DFT results

We ran BSE on r²SCAN on NH3OF4 (space group R3) and found that its linear dichroism at the N 1s absorption edge is 26.185 Mb and its E_CBM − E_peak for the first N K-edge XANES peak (BSE) is 8.9 eV.